Calculated properties

O-centered Al₂O dangling bond near the monolayer MoS₂–amorphous Al₂O₃ interface after H addition, within non-crystalline Al₂O₃, 2.0 Å from interface no. 2 / HISS (remark: one site in one model; shallow levels aren't counted; a lower structure may be missing; a lower state of another sort isn't counted) / stable charge state q for all Fermi levels in the gap of the MoS₂ monolayer: 0.00 e
O vacancy near the interface of amorphous HfO₂ on one-layer MoS₂, d = 6.1 Å from interface 1 into a-HfO₂, local coordination 3 × Hf / HISS (remark: one site in one model; shallow levels aren't counted; includes a wider rearrangement of the stack; a lower structure may be missing) / stable charge state q for all Fermi levels in the gap of the MoS₂ monolayer: 2 e